Simulation summary

Q: What does transition-state theory on r²SCAN+rVV10 give for the reaction Ru(tmm)(CO)2* + H2 → RuH(CO)2(tmm·H)* (and then RuC6H8O2 leaves to the gas) on amorphous Si3N4 with 4.3 NH2 and 4.3 NH per nm², carrying the product of Ru(tmm)(CO)3 → Ru(tmm)(CO)2* + CO (1.16 nm² cell, gas at 10 Pa) (remark: not checked against measurements; an upper limit; its edge-sharing tetrahedra may be unusually reactive; one patch of a glass that a learned potential made; the slab has a lower form)?
A: The lg(r_net / s⁻¹) per site, competing pathways excluded, T = 150 °C is -7.6, the lg(r_net / s⁻¹) per site, competing pathways excluded, T = 250 °C is -5.5, the lg(r_net / s⁻¹) per site, competing pathways excluded, T = 350 °C is -3.9 and the lg(r_net / s⁻¹) per site, competing pathways excluded, T = 450 °C is -2.8.

Q: What does PBEsol on HSE06 geometries give for a Li_Zn-V_Zn pair in wurtzite ZnO (charge -2, spin 1/2, about C1 symmetry, nucleus: Zn with 4 O at 1.93 to 1.98 Å, 1.97 Å from the atom with the most spin) (remark: the isotropic part lacks core polarization)?
A: The a_iso(⁶⁷Zn) is -19.4 MHz and the b(⁶⁷Zn) (hyperfine convention A∥ = a + 2b) is 3.31 MHz.

Task: estimate the HSE result for an O_N-H_i pair in wurtzite AlN (most favourable atomic arrangement for each defect charge) (remark: the pair may not be bound; not checked against measurements).
Answer: lowest eigenvalue of the elastic dipole tensor in charge state +2, with the Fermi level at the VBM (positive for lattice expansion) -0.4 eV, middle of the three eigenvalues of the elastic dipole P, charge state q = +2, Fermi level pinned at the VBM, P > 0 for expansion 0.8 eV and maximum eigenvalue of the elastic dipole tensor P_ij for q = +2 and E_F = E_VBM (positive = expansive) 17.6 eV

Task: estimate the B3LYP-D4/C-PCM result for the transition state of the first step of aqueous silicon–nitrogen bond cleavage by H2SO4 in the silicon nitride model compound Si(OH)3–NHSiH3 (3 further explicit waters, etchant at 1 mol/L, its parts already together, associative path; at this point: Si-O forms).
Answer: length of the Si–N bond to the leaving group 1.879 angstrom, unsigned wavenumber of the imaginary mode 139 cm-1, internuclear distance of the nascent Si–O bond 2.314 angstrom and angle of the bond being formed to the leaving-group bond 177 deg

Q: What does CCSD(T)//PBE0-D3(BJ) give for the gas-phase reaction Se(NiPr2)2 → Se(NiPr2) + NiPr2 (remark: not checked against measurements)?
A: The DH_298 (bond dissociation enthalpy) is 158.2 kJ/mol.

Task: estimate the r²SCAN with semicore states result for a Ga atom (bonded to 4 O at 1.79 to 1.90 Å) in amorphous indium gallium oxide with an atomic In:Ga ratio of 1:5 (defect-free, melt-quenched sample 1) (remark: such values missed their lab check; a learned potential made the glass).
Answer: nuclear quadrupole coupling constant C_Q of ⁷¹Ga -24.2 MHz

Q: What does HSE give for Au on Si's site next to interstitial C in diamond cubic Si (space group Fd-3m) (charge 0, spin 3/2, about Cs symmetry, nucleus: C with 3 Si at 1.81 to 1.83 Å, part of the defect and with the most spin) (remark: a state with opposed spins is lower; the ground state is unsure)?
A: The carbon-13 contact hyperfine coupling is 19.1 MHz, the ¹³C anisotropic hyperfine parameter b (A∥ = a + 2b) is 16.3 MHz, the atomic spin population (Voronoi partitioning) is 0.593 electrons, the local s-channel spin population (PAW-sphere projection) is 0.018 electrons and the p-orbital spin population in the atom's PAW sphere is 0.298 electrons.

Q: What does r²SCAN+rVV10 give for tetrakis(tert-butoxo)hafnium adsorbed on a full inhibitor layer of acetylacetone (enol) (bound by Hacac → C5H7O2* + ½ H2; 2.7 per nm²) on bare copper(111) (slab cell with a surface area of 1.48 nm²) (remark: not checked against measurements; the inhibitors move aside, over an unknown barrier)?
A: The adsorption energy of the intact molecule, negative when bound is -0.76 eV.